DFT results

Crystal; Symmetry; System; observed; Functional; Remark; Result
Al2NiCr; P4/mmm; -; -; GGA-PBEsol; -; lowest optical phonon at the zone centre (negative if imaginary) 194.3 cm⁻¹
AgBaN; C2/c; +2.4% [010] uniaxial strain; -; r²SCAN; -; "lattice constant a 15.16 Å; lattice constant b 5.964 Å; lattice constant c 9.426 Å; density 6.253 g/cm³; mean distance to the nearest neighbour 2.328 Å; shortest distance from Ba to its first shell of neighbours 2.763 Å"
C34H54Te2; P-1; -; -; r2SCAN+D3(BJ); doubtful: the cell isn't fully relaxed; formation energy -0.14 eV per atom
inverse spinel ferrosoferric oxide; -; +1% [110] uniaxial strain; -; MS-PBEl; -; computed band gap 0.00 eV
Hf4CO; Cmmm; -; -; r²SCAN; -; "lattice constant a 7.568 Å; lattice constant b 7.607 Å; lattice constant c 3.288 Å; density 13.02 g/cm³; mean distance to the nearest neighbour 2.228 Å; shortest distance from Hf to another atom 2.199 Å"
spinel zinc gallium oxide; -; -; refractive index = 1.948 (spinel, single crystal, at 600 nm, ellipsometry); GGA-PBEsol; -; "onset of strong absorption (10 per μm) 3.869 eV; reflectance at 589 nm 13.22 %; refractive index at 589 nm 2.143; extinction coefficient at 589 nm 0.000; refractive index at 193 nm 2.378; extinction coefficient at 193 nm 0.487"
CrCs2Br6; Fm-3m; +2% [110] uniaxial strain; -; r²SCAN; -; magnetic moment 0.26 μB per atom
AlInPAs; Pmn2_1; cell parameters taken from InGaPAs; -; r²SCAN; -; lowest optical phonon at the zone centre (negative if imaginary) 66.77 cm⁻¹